crystal, space group, functional, result
Pd3NiNa4F12, R3, r²SCAN+U, mean atomic volume 13.2 A^3/atom
BiLa3O6, P3m1, DFT-r2SCAN, mean atomic volume 16.2 A^3/atom
In2Zn2CuLi3, I-4m2, DFT-r2SCAN, mean atomic volume 16.0 A^3/atom
GdZnI5, P4/n, DFT-r2SCAN, net magnetization 0.00 μB per atom
LiNi2O4, Imma, r²SCAN+U, mean atomic volume 9.2 A^3/atom
Se3I2Br2, P-1, r²SCAN+rVV10, mean atomic volume 34.8 A^3/atom
Lu3LiO5, P-1, DFT-r2SCAN, net magnetization 0.00 μB per atom
K3Fe2O3(PO4), P1, DFT-PBE, enthalpy of formation -1.86 eV/atom